Within r2SCAN+rVV10, a (11-20)-oriented surface of ZnBe3Te4 [P63mc, #186] is found to have a surface energy of 0.5 J/m².
Within r2SCAN meta-GGA, the (100) surface of Mg3CdO4 [Pmn21] is found to have a surface energy of 1.4 J/m².
A (10-10)-oriented surface of TeS [P3121, #152] was studied in r2SCAN+rVV10, where its surface energy equals 0.2 J/m².
A (10-11)-oriented surface of Zr2Fe3Ni [P63/mmc, #194] was studied in r2SCAN meta-GGA, where its surface energy equals 2.4 J/m².
The (101) surface of MnFe6Co4Al [P4/nmm] was studied in r2SCAN meta-GGA, where its surface energy equals 2.7 J/m².
A (213)-oriented surface of MgBeSn2P4 [I-4, #82] was studied in r2SCAN meta-GGA (remark: may be polar), where its surface energy equals 0.9 J/m².
The (10-12) surface of Mn2GeO6 [P-31m] was studied in r2SCAN meta-GGA, where its surface energy equals 1.5 J/m².
Within r2SCAN meta-GGA, a (001)-oriented surface of Cs3SbO [P-4m2, #115] (remark: perhaps lowered by a distortion) is found to have a surface energy of 0.2 J/m².